First-principles data

At the rVV10 level, Sn2O3 (R-3) shows an electron effective mass of 1.20 m_0.